DFT results

cubic cadmium selenide (110) on cuprous oxide (110)
functional: r2SCAN+rVV10
shortest interatomic distance across the interface: 2.27 Å

Fm-3m NaBr(100) on Pmna PdP2O6(010)
functional: r2SCAN+rVV10
shortest interatomic distance across the interface: 2.31 Å

Fm-3m ThN(100) on I-4 Cu2ZnSnS4(100)
functional: r2SCAN+rVV10
shortest interatomic distance across the interface: 2.83 Å
interface dipole barrier: -1.59 eV

lanthanum oxybromide (001) on cobalt chromite (100)
functional: r2SCAN+rVV10
shortest interatomic distance across the interface: 2.42 Å
interface dipole barrier: 0.0234 eV

Co2FeAl(110) on strontium titanate (110)
functional: r2SCAN+rVV10
shortest interatomic distance across the interface: 1.89 Å
interface dipole barrier: 0.840 eV

rhenium(0001) on yttrium nitride (100)
functional: r2SCAN+rVV10
shortest interatomic distance across the interface: 2.10 Å
interface dipole barrier: 2.24 eV

gold(100) on bismuth oxyiodide (001)
functional: r2SCAN+rVV10
shortest interatomic distance across the interface: 3.06 Å
interface dipole barrier: 0.619 eV

copper(100) on palladium disulfide (001)
functional: r2SCAN+rVV10
shortest interatomic distance across the interface: 2.29 Å
interface dipole barrier: -0.151 eV

SrHg(110) on SiGe(110)
functional: r2SCAN+rVV10
shortest interatomic distance across the interface: 2.86 Å
interface dipole barrier: -2.13 eV

V3B4(001) on InGaAs2(001) [zincblende (100)]
functional: r2SCAN+rVV10
shortest interatomic distance across the interface: 2.30 Å
interface dipole barrier: -0.299 eV

FeAl6(100) on zinc orthostannate (100) [spinel (110)]
functional: r2SCAN+rVV10
shortest interatomic distance across the interface: 1.76 Å
interface dipole barrier: -0.716 eV

silver(111) on copper niobium sulfide (110)
functional: r2SCAN+rVV10
shortest interatomic distance across the interface: 2.51 Å

P6222 NbGe2(0001) on P6322 BaAl2O4(0001)
functional: r2SCAN+rVV10
shortest interatomic distance across the interface: 2.12 Å
interface dipole barrier: 0.620 eV

P4/nmm PrOI(001) on Pn-3m Cu2O(110)
functional: r2SCAN+rVV10
shortest interatomic distance across the interface: 2.53 Å

gold(100) on praseodymium oxyiodide (001)
functional: r2SCAN+rVV10
shortest interatomic distance across the interface: 3.16 Å
interface dipole barrier: 0.865 eV

thallium(10-11) on Rb2PtS2(011)
functional: r2SCAN+rVV10
shortest interatomic distance across the interface: 3.05 Å
interface dipole barrier: 1.65 eV